Calculated properties

Formula, Symmetry, System, Functional, Remark, Result
amorphous SiO₂ with 4.1 × 10¹⁴ Si-CH₃ groups/cm², -, "etch step (*O)3Si(CH3) + HCl(g) → (*O)3SiCl + CH4(g) (HCl replacing CH3), at the Si that starts bonded to O at 1.61, O at 1.64, O at 1.66 and C at 1.84 Å, whose 1.84 Å bond breaks, 1.45 nm² cell", r2SCAN+rVV10, this method missed its lab check on barriers; may include the release of crowding strain; one patch of a glass that a learned potential made; one site of one small amorphous model, activation barrier relative to the adsorbed reactants 2.16 eV; barrier height relative to the separated reactants 1.79 eV; E(TS) − E(adsorbed products) 3.01 eV
amorphous InZnO_x (In/Zn = 1/1), -, "O atom (bonded to 3 Zn; 3.62 Å from the defect) at an O vacancy holding one H (charge +1; as H on metal; the missing O was bonded to 2 In and 1 Zn; nearest metals Zn at 1.9 Å, In at 1.9 Å, In at 2.1 Å, Zn at 3.4 Å and Zn at 3.5 Å)", LAK on r2SCAN geometries, such values missed their lab check; a learned potential made the glass, NQCC C_Q for ¹⁷O 4.17 MHz
Ru, Fm-3m, Al_Ru at the ISF on the (111) plane, r2SCAN (VASP), not checked against measurements; the reference site may not be converged, "segregation energy at the site closest to the fault plane (negative = bound) 0.300 eV; ΔE_seg (most favorable site near the fault, negative = segregation favored) -0.081 eV"
TaNiTe₂, Pmna, "r2SCAN structure, axes c < b < a", PBEsol, "without dispersion, so weakly bound layers or chains may lie too far apart", ⟨v_F⟩ 2.89 ×10⁵ m/s
antipolar orthorhombic (Pbca) Hf0.5Zr0.5O2 with Sc on 6.25% of the cation sites and compensating vacancies on 1.56% of the O sites, -, "clamped to the polar phase's (001) plane at +3% biaxial strain, in its own lowest orientation, one quasi-random Hf15Zr15Sc2O63 cell", r2SCAN+rVV10, not checked against measurements, minimum pseudocubic lattice parameter 4.896 Å; intermediate pseudo-cubic cell parameter 5.191 Å; pseudocubic long-axis length 5.398 Å
GaAs (F-43m) with O on 6.25% of the As sites (1.4×10²¹ cm⁻³), -, "periodic array of neutral dopants, at the undoped r2SCAN lattice, site symmetry -43m", r2SCAN, not checked against measurements, average first-shell distance around oxygen 2.166 Å; displacement of the O atom from its ideal lattice site 0.00 Å; mean bond distance between the atom to be replaced and its first neighbours in the perfect host crystal 2.454 Å
gas-phase dissociation CH2=C=CH2 → CH2C≡CH + H, -, parent molecule: allene, ωB97M-V//ωB97X-D3(BJ), not checked against measurements, dissociation energy at 0 K 3.88 eV
gaseous c-C4H3F5, -, "name: 1,1,2,2,3-pentafluorocyclobutane", ωB97M-V//ωB97X-D3(BJ), -, contribution of fluorine 2p atomic orbitals to the molecular orbital that loses an electron on vertical ionization 49 %; contribution of carbon 2p atomic orbitals to the molecular orbital that loses an electron on vertical ionization 42 %; weight of the vertical-ionisation hole orbital outside the span of the occupied free-atom shells 6 %; rms radius of the hole orbital for vertical ionization 1.8 Å
"fluorinated α-Al2O3(0001), with 15.3 F per nm²", -, "ligand transfer F* + Hacac → acac* + HF, which hands acac to a top Al atom (originally bonded to 3 O and 3 F), 1.37 nm² cell", r2SCAN+rVV10, the saddle may be that of another motion, "r(O-Al) at the TS, bond formed 1.84 Å; r(H-F) at the TS, bond formed 0.96 Å; H-O separation at the saddle point (bond broken in the reaction) 2.44 Å; lower bound on the imaginary-mode wavenumber of the transition state 124 cm-1"
amorphous In-Zn oxide (In:Zn = 1:5), -, "Zn atom (bonded to 4 O; 2.94 Å from the defect) at an O vacancy (charge +2; the missing O was bonded to 4 Zn; nearest metals Zn at 1.9 Å, Zn at 2.0 Å, Zn at 2.1 Å, Zn at 2.5 Å and Zn at 2.9 Å)", r2SCAN, "not checked against measurements; a learned potential made the glass; without the cell's charged background, about 0.2 eV higher per unit of positive charge; with the core hole its sign may differ", "Zn 1s BE shift (initial state only) vs. mean Zn BE of the defect-free film 0.16 eV; Zn 1s binding energy shift without final-state effects, relative to the same atom in the absence of the defect 0.14 eV"
hydroxylated m-ZrO₂(-111) with 4.5 × 10¹⁴ bridging OH/cm², -, "HfCl4 adsorbed on a full inhibitor layer of acetylacetone (enol) (bound by Hacac + OH* → C5H7O2* + H2O; 3.0 per nm²), less one molecule per cell,, 1.33 nm² cell, gas at 10 Pa", transition-state theory on optB88-vdW//r2SCAN+rVV10, not checked against measurements; the reference layer relaxed to a lower form; with estimated vibrations, "log10 of the fractional coverage of physisorbed or chemisorbed intact molecules in equilibrium with the gas at 250 °C, not counting reactions 0.0"
the (30-34)[1-210] symmetric tilt grain boundary in hcp Ti, -, -, LDA + Landauer transport, the same calculation in r2SCAN missed its lab check; its magnetic state is unsure, ASR (area-specific resistance) 2.45 fΩ m²; electron reflection coefficient R (mean) 61.8 %; conductance per area from the Landauer formula 0.2519 ×10¹⁵ S/m²
the gas-phase dissociative ionization e⁻ + FCN → CF⁺ + N + 2 e⁻, -, parent molecule: cyanogen fluoride, ωB97M-V//ωB97X-D3(BJ), -, thermochemical reaction threshold ΔE(0 K) 16.34 eV
reaction TaCp(CO)3* → Ta(CO)3* + (Cp)* on Al-terminated Al3Ta(110), -, -, harmonic transition-state theory on RPBE//rev-vdW-DF2, "the path may rise further; only an estimate, as no saddle converged", lg(k_fwd/s⁻¹) at 200 °C -2.9; lg(k_fwd/s⁻¹) at 300 °C 0.0; lg(k_fwd/s⁻¹) at 400 °C 1.9; base-10 logarithm of the per-site reverse rate constant in s⁻¹ at 300 °C and unit coverages -5.4
the aqueous oxidation of the Si-Si bond of SiH2(OH)-Si(GeH3)3 (a cluster model of SiGe) by peracetic acid, -, "3 further explicit waters, etchant at 1 mol/L, an alternative to the lowest path found, multistep oxidation", ωB97M-V/C-PCM//B3LYP-D4, this method missed its lab check, ΔG‡ at 25 °C (maximum rise in G from the reactants or any prior minimum) 96.2 kJ/mol
"orthorhombic antipolar ZrO₂ (space group No. 61, Pbca) containing calcium on 3.12% of its cation sites and charge-balancing oxygen vacancies on 1.56% of its O sites", -, "clamped to the polar phase's (001) plane at +2% biaxial strain, in its own lowest orientation, one quasi-random Zr31CaO63 cell", r2SCAN, not checked against measurements, energy referenced to the polar Pca21 film -16.9 meV per formula unit
TiN(111) + 1 ML O (next-layer N sites) + 1/3 ML H (on O), -, "reaction O-H* + Mo(MeCp)(CO)2(NO) → O-Mo(CO)2(NO)* + MeCpH (Mo(MeCp)(CO)2(NO) = dicarbonyl(methylcyclopentadienyl)(nitrosyl)molybdenum), 0.93 nm² cell, gas at 10 Pa", transition-state theory on optB88-vdW//r2SCAN+rVV10, r2SCAN+rVV10 missed its lab check on sticking probabilities; the path was followed in a higher electronic state, "k_B T² d ln k/dT for the reaction from the adsorbed state at 250 °C 1.33 eV; common logarithm of the forward reaction rate coefficient (per second, from the adsorbed state) at 250 °C -0.6; log10(k_rev/s⁻¹) at 250 °C 5.6; log10 of the probability of reaction per gas-surface collision at 250 °C -9.9"
"(0001)-oriented wurtzite-phase ZnO, surface-hydroxylated to 5.6 bridging OH groups/nm²", -, "surface O atom (bonded to H and 2 Zn; donating an H bond to O; 0.1 Å above the adsorbate-free surface's top heavy atom) beside intact adsorbed MeOH, coverage 0.92 per nm²", r2SCAN ΔSCF on r2SCAN+rVV10 geometries, the slab has an unscreened polarization field; a bond of the surface opens, final-state contribution to the O 1s core-level shift relative to the substrate peak 0.93 eV
monoclinic HfO₂, -, "W substituting for Hf (WHf), net spin 2 μB at charge -2 and 1 μB at charge -3, in a metastable form at charge -3", HSE06 + one-dimensional multiphonon theory, "one charge is never the lowest (negative U); the same atoms are lower as another defect; one charge would lose its carrier to a band; such values missed their lab check badly, and real capture can be far faster", "direct nonradiative multiphonon electron capture cross section at T = 300 K, initial charge state -2 2.2e-22 cm²; direct nonradiative multiphonon electron capture cross section at T = 450 K, initial charge state -2 1.1e-20 cm²; direct multiphonon rate coefficient for electron capture at T = 300 K into the defect with initial charge q = -2 2.1e-15 cm³/s; apparent activation energy for thermally activated electron capture, from σ_n(T) near 300 K, capture at charge -2 0.29 eV"
the gas-phase reaction Ti(NMe2)4(NH3) → Ti(NMe2)4 + NH3, -, -, PBE0-D3(BJ), a ligand is only loosely held, Ti-N bond distance to the departing ligand in the reactant complex 3.786 Å; total Mayer-Wiberg bond order to the leaving ligand 0.00; q_Bader(leaving ligand) in the reactant -0.01 e; unrelaxed electronic dissociation energy 23 kJ/mol
zincblende AlP, F-43m, "B substituting for P (BP), charge -2, no free-carrier scattering, 1e20 defects/cm³", PBEsol (partly with r2SCAN force constants) + T-matrix and Boltzmann transport, the same calculation in r2SCAN missed its lab check on dopants that give free carriers, phonon thermal conductivity at 300 K with the defect's mass mismatch but unchanged force constants 73.3 W/mK
bare W(110) slab, -, "reaction HfCp2Me2 → C12H15Hf* + H* (by C-H scission; HfCp2Me2 = bis(cyclopentadienyl)dimethylhafnium), 1.13 nm² cell", r2SCAN+rVV10, this method missed its lab check on barriers; a higher saddle may lie on the way; a lower path may exist, TS energy relative to separated reactants -1.66 eV
gaseous SiHMe(OEt)2⁺, -, "doublet, cation of: diethoxy(methyl)silane (DEMS)", ωB97X-D3(BJ), -, Si–H distance (center to ligand) 1.476 Å; Si–C distance (center to ligand) 2.134 Å; shortest center-to-ligand Si-O distance 1.581 Å; maximum Si–O distance (central atom to ligand) 1.587 Å; C–Si–H angle 96 °; min ∠C-Si-O 102 °
amorphous InZnO_x (In/Zn = 1/3), -, "Zn atom (neighbours O at 1.98, 2.02, 2.03 and 2.18 Å; nearest metal Zn at 2.92 Å; 2.1 Å from the defect) at an O vacancy (charge +1; the missing O was bonded to 4 Zn; nearest metals Zn at 1.9 Å, Zn at 2.1 Å, Zn at 2.3 Å, Zn at 2.4 Å and Zn at 3.4 Å)", r2SCAN, not checked against measurements; a learned potential made the glass; the structure isn't a minimum in HSE06; it may ionize in a larger cell; the isotropic part lacks core polarization; this form is never the stable one in HSE06, contact hyperfine coupling to the Zn-67 nucleus 50.7 MHz; smallest-magnitude principal value of the ⁶⁷Zn hyperfine tensor 46.6 MHz; intermediate-magnitude principal component of the zinc-67 hyperfine interaction 49.3 MHz; ⁶⁷Zn hyperfine coupling A_zz (largest-magnitude principal value) 56.2 MHz